First-principles data

With r2SCAN+rVV10, we obtain for monoclinic nickel cobalt telluride Ni₂CoTe₃ (space group P2₁/m, monoclinic) a Fermi-level density of states g(EF) in the presence of SOC of 0.50 per eV per atom.

Calculations on MgZr3NiIr2Al2 (space group Amm2) with r²SCAN yield a Fermi-level density of states g(EF) in the presence of SOC of 0.58 per eV per atom and a cohesive energy including spin-orbit coupling of 5.55 eV per atom.

Calculations on orthorhombic scandium hafnium copper germanide Sc₂HfCu₄Ge₄ (space group Immm, orthorhombic) with r²SCAN yield a Fermi-level density of states g(EF) in the presence of SOC of 0.25 per eV per atom.

Calculations on monoclinic intermetallic Sc₈Ga₂Sn (space group C2/m, monoclinic) with r²SCAN yield a Fermi-level density of states g(EF) in the presence of SOC of 0.86 per eV per atom.